Simulation summary

Ba₄BiTe₂Br [I4/mmm, No. 139] was studied in r²SCAN+rVV10, where its formation energy from the elements equals -1.91 eV atom⁻¹.

ordered Cu₂Te₀.₅Se₂.₅ [Pmmn, No. 59] was studied in r2SCAN, where its formation energy from the elements equals -0.07 eV atom⁻¹.